Calculated properties

With LDA (VWN), we obtain for a neutral N vacancy (site 1 of 3) in Sc3Al2N5 in C2/m (30-atom cell) a computed widest gap in the density of states around E$_F$ of 0.407 eV and a computed energy of the lowest unoccupied state relative to the highest occupied state of 0.000 eV.

With MACE-MPA-0 (machine-learned potential), we obtain for the neutral Sc vacancy (site 2 of 2) in Sc$_2$GaAlO$_6$ in #146 (40-atom cell, from the pure elements) a formation energy E$_f$ of 11.43 eV.

With PET-OMat-S (machine-learned potential), we obtain for a (110) slab of B2 IrGa (8.7 Å film) a surface energy per unit area of 1.11 J/m².

With rSCAN, we obtain for a (001) slab of C49 TiSi$_2$ in #63 (5.3 Å film) an E$_{vac}$ − E$_F$ of 4.56 eV. In experiments on TiSi2 (Fddd), the work function is 3.95 eV.

Calculations on a Ge atom occupying an Al lattice site in AlSb in #156 (1 in 18) with MACE-MPA-0 (machine-learned potential) yield a ΔE$_{sub}$ of 0.82 eV.

With PW91, we obtain for a Fe atom occupying a Ni lattice site in hexagonal NiSe in #194 (1 in 16) (remark: doubtful) a density of electronic states g(E) within roughly 0.4 eV on either side of the Fermi level of 0.737 states/eV per atom.

With optB88-vdW, we obtain for the neutral In vacancy (6-fold site) in Zn$_3$In$_2$S$_6$ in #156 (33-atom cell, from the pure elements) (remark: doubtful: it includes the strain energy of another functional's geometry) a formation energy E$_f$ of 4.44 eV.

With PET-OMat-S (machine-learned potential), we obtain for the neutral Re vacancy in a sheet of Li$_2$ReCl$_6$ (36-atom cell, from the pure elements) a formation energy E$_f$ of 5.96 eV.